{"compound": "wurtzite Al0.75Sc0.25N with Y on 16.7% of the cation sites", "system": "stress-free, one quasi-random Al28Sc12Y8N48 cell, uniform polarization reversal through the layered hexagonal structure", "method": "HSE06 on r²SCAN+rVV10 geometries", "computed energy gap (at the transition state) [eV]": 2.52}
{"compound": "otherwise H-covered Ge(001)-2×1, with its top layer of Si", "system": "band of the antisymmetric stretch of H bonded to two Si (one mode per cell) at the reacting site after the step Cl* + H* → HCl(g) (with both atoms from the first of two neighbouring top atoms that aren't dimerised (SiH-Cl and SiH-H); each site atom also has an outer H), 2.6 nm² cell", "method": "DFT (PBEsol)", "remark": "not checked against measurements; the product may have lower forms", "I_IR per cell (E ⊥ surface) [km/mol]": 2.5}
{"compound": "ZnO (zinc oxide)", "system": "Li–Mg defect pair (Liᵢ–Mg(Zn)), charge +1, atom: Li with 3 O at 1.92 to 1.93 Å and 6 Zn at 2.39 to 2.48 Å, part of the defect", "method": "r²SCAN ΔSCF", "remark": "such values missed their lab check, which had only other elements", "Li 1s BE shift referenced to the lithium-on-zinc defect with charge -1 [eV]": 2.65, "Li 1s initial-state CLS vs. Li_Zn (q = -1) [eV]": 3.03, "final-state relaxation contribution to the Li 1s BE shift (reference: Li on the Zn sublattice at charge -1) [eV]": -0.38}
{"compound": "free-standing 2H-MoTe₂ monolayer with an adsorbed Si atom", "method": "r²SCAN+rVV10", "remark": "the same atoms are lower as another defect; not checked against measurements", "formation energy when neutral (from diamond-structure Si) [eV]": 3.41}
{"compound": "the gas-phase dissociative ionization e⁻ + InH(NMe2) → InH⁺ + NMe2 + 2 e⁻", "method": "B2GP-PLYP-D3(BJ)//ωB97X-D3(BJ)", "remark": "not checked against measurements", "minimum energy thermochemically required for the reaction at 0 K [eV]": 9.06}
{"compound": "SiCl₂* on Si-terminated C54-TiSi₂(111)", "method": "detailed balance with unit sticking on r²SCAN+rVV10//rev-vdW-DF2", "remark": "the same calculation in rev-vdW-DF2 missed its lab check on binding energies", "log10 of the desorption rate constant in s⁻¹ at 200 °C": -6.0, "log10 of the desorption rate constant in s⁻¹ at 300 °C": -2.1, "log10 of the desorption rate constant in s⁻¹ at 400 °C": 0.7}
{"compound": "β-silicon nitride", "space_group": "P6₃/m, #176", "system": "Mg–Mg defect pair (Mg(Si)–Mg(Si)), charge -2, C1 symmetry", "method": "RPBE at r²SCAN's lattice", "remark": "the defect has a further local mode, which wasn't calculated; further local modes may be missing", "average distance between the defect Mg atom and 3 neighboring N atoms [Å]": 1.924}
{"compound": "Ga₂RuLi", "space_group": "Fm3̄m, #225", "method": "LAK", "remark": "not checked against measurements", "ρλ at constant λ [×10⁻¹⁶ Ω m²]": 8.81}